Calculated properties

crystal & space group & system & expt. & functional & result \\
\hline
Fe2Co3Pt2Ni & #5 & point defect Ag_{Ni}, sublattice concentration 1/4 & - & PBEsol & lattice constant a 5.177 Å; unit-cell edge length b 5.178 Å; cell parameter along the c axis 7.690 Å; ⟨dNN⟩ (dopant site, 12-fold coordination) 2.645 Å; per-atom volume change ΔV/V0 1.690 % \\
Mg6GaO8 & #225 & - & - & r²SCAN & lattice constant a 8.398 Å \\
SrMnNiGe2 & #119 & - & - & r²SCAN & lattice constant a 4.208 Å; cell parameter along the c axis 10.60 Å \\
Ti6MnIn2 & #189 & point defect Zn_{In}, sublattice concentration 1/6 & - & r²SCAN & lattice constant a 7.630 Å; cell parameter along the c axis 3.113 Å; ⟨dNN⟩ (dopant site, 11-fold coordination) 2.897 Å; per-atom volume change ΔV/V0 -1.604 % \\
GeCr2VSe6 & #146 & - & - & r²SCAN & lattice constant a 6.464 Å; cell parameter along the c axis 17.23 Å \\
HfTi5N5 & #12 & - & - & r²SCAN & lattice constant a 9.590 Å; unit-cell edge length b 4.315 Å; cell parameter along the c axis 6.042 Å; lattice angle β of the conventional cell 108.6 deg \\
ordered W0.75Mo0.25 & #123 & - & - & r²SCAN & lattice constant a 4.472 Å; cell parameter along the c axis 3.168 Å \\
wurtzite-derived Mg2PN3 & - & point defect Co_{P}, x_Co = 12.5% & - & HSE06 & lattice constant a 9.724 Å; unit-cell edge length b 5.656 Å; cell parameter along the c axis 4.729 Å; ⟨dNN⟩ (dopant site, 4-fold coordination) 1.742 Å; per-atom volume change ΔV/V0 0.860 % \\
NiSi2 & Fm-3m & - & a = 5.395 Å (fluorite) & r²SCAN & lattice constant a 5.380 Å \\
SrYCuSeTe2 & #63 & point defect Br_{Te}, sublattice concentration 1/12 & - & r²SCAN & lattice constant a 4.263 Å; unit-cell edge length b 14.39 Å; cell parameter along the c axis 10.79 Å; ⟨dNN⟩ at the dopant site 3.005 Å; per-atom volume change ΔV/V0 -0.562 % \\
Hf2Cr3Ir & #194 & point defect Ti_{Hf}, x_Ti = 25% & - & r²SCAN & lattice constant a 4.896 Å; cell parameter along the c axis 8.489 Å; ⟨dNN⟩ (dopant site, 16-fold coordination) 2.943 Å; per-atom volume change ΔV/V0 -2.087 % \\
Co7Rh & Imm2 & - & - & PBEsol & lattice constant a 2.511 Å; unit-cell edge length b 16.07 Å; cell parameter along the c axis 4.316 Å; ρ_calc 9.828 g/cm^3; ⟨dNN⟩ 2.439 Å; average bond length from Rh to its 12 closest atoms 2.512 Å \\
CdO & #225 & point defect W_{Cd}, sublattice concentration 1/16 & - & r²SCAN & lattice constant a 4.755 Å; ⟨dNN⟩ (dopant site, 6-fold coordination) 1.974 Å; per-atom volume change ΔV/V0 3.187 % \\
BaHf3N4 & #194 & - & - & r²SCAN & lattice constant a 3.273 Å; cell parameter along the c axis 23.22 Å \\
ordered PbS0.5Se0.25Te0.25 & #12 & - & - & r²SCAN & lattice constant a 14.45 Å; unit-cell edge length b 4.360 Å; cell parameter along the c axis 7.543 Å; ρ_calc 7.798 g/cm^3; ⟨dNN⟩ 3.042 Å; lattice angle β of the conventional cell 99.93 deg \\
RbK3Au2P2 & Pm & Ba substituting for K (site 2 of 3), 1 in 12 & - & r²SCAN & lattice constant a 6.138 Å; unit-cell edge length b 6.171 Å; cell parameter along the c axis 6.270 Å; ⟨dNN⟩ (dopant site, 15-fold coordination) 3.699 Å; per-atom volume change ΔV/V0 -0.893 % \\
VNi & #51 & - & - & r²SCAN & lattice constant a 4.169 Å; unit-cell edge length b 2.495 Å; cell parameter along the c axis 4.508 Å; ρ_calc 7.765 g/cm^3; ⟨dNN⟩ 2.495 Å; average bond length from Ni to its 12 closest atoms 2.544 Å \\
CaSnO3 & #62 & - & a = 3.93 Å (perovskite, cubic perovskite cell, on the paper's own axes), density = 5.572 g/cm³ (perovskite type, X-ray cell volume) & HSE06 & lattice constant a 5.674 Å; unit-cell edge length b 7.888 Å; cell parameter along the c axis 5.510 Å; ρ_calc 5.569 g/cm^3; ⟨dNN⟩ 2.113 Å; smallest interatomic separation 2.059 Å \\
BaNi2Ge & R-3m & - & - & r²SCAN & lattice constant a 4.129 Å; cell parameter along the c axis 16.63 Å \\
ordered Hf0.5Zr0.5SSe & - & 2D slab & - & r²SCAN & lattice constant a 3.735 Å; unit-cell edge length b 12.91 Å; separation of the outermost nuclei along the surface normal 3.258 Å \\
ordered In0.875Al0.125P0.25Sb0.75 & #6 & - & - & r²SCAN & lattice constant a 8.971 Å; unit-cell edge length b 4.488 Å; cell parameter along the c axis 12.69 Å \\
Ti5Se8 & #12 & - & - & r²SCAN & lattice constant a 12.04 Å; unit-cell edge length b 7.226 Å; cell parameter along the c axis 8.623 Å \\
GeBiTe3 & #162 & - & - & r2SCAN+D3(BJ) & lattice constant a 7.362 Å; cell parameter along the c axis 7.442 Å \\
Ti10Al3Sb3 & #189 & - & - & r²SCAN & lattice constant a 7.867 Å; cell parameter along the c axis 5.303 Å \\